Calculations on a Zn atom (neighbours O at 1.89, 1.90, 1.98 and 2.25 Å; nearest metal Ga at 2.70 Å; 4.62 Å from the defect) at an O vacancy (charge +1; the missing O was bonded to 1 In, 1 Ga and 1 Zn; nearest metals Ga at 1.5 Å, Zn at 2.0 Å, In at 2.4 Å, Zn at 3.0 Å and In at 3.6 Å) in amorphous InGaZnO4 with a low mass density of 5.24 g cm⁻³ with LAK on r2SCAN geometries (remark: not checked against measurements; a learned potential made the glass; the isotropic part lacks core polarization; this form is never the stable one in HSE06) yield a ⁶⁷Zn Fermi contact coupling constant of 22.3 MHz, a ⁶⁷Zn hyperfine principal value (smallest in magnitude) of 21.0 MHz, a zinc-67 principal hyperfine parameter A of intermediate magnitude of 21.6 MHz and a largest-magnitude principal component of the zinc-67 hyperfine interaction of 24.2 MHz.